Simulation summary

Q: What does r2SCAN on r2SCAN+rVV10 geometries give for a surface Hf atom (bonded to 7 O, and to F of the adsorbate; 4.5 Å below the adsorbate-free surface's top heavy atom) beside reacted ClF3 (split into ClF2 (on Hf) and F (on Hf)) on amorphous HfO₂ surface at a coverage of 6.7 F atoms per nm² (coverage 0.84 per nm²) (remark: one small patch, and a learned potential made the glass; the surface is metastable, as it has a lower form; other products may be lower)?
A: The Hf Bader charge (ground state) is 2.64 e and the Bader atomic charge q(Hf) in the core-hole final state, hole charge counted is 2.79 e.